Within r2SCAN, AuNa2 [Fm-3m, #225] is found to have a magnetization M of 0.0 μB/atom.

Measurements on CuInSe2 (I-42d) find a thermal conductivity of 0.086 W/(cm K) (273 K). Within HSE06, chalcopyrite copper indium diselenide [I-42d, #122] (temperature: 300) is found to have a κ_L along c at 300 K (HSE06, phonon BTE) of 7.21 W/mK.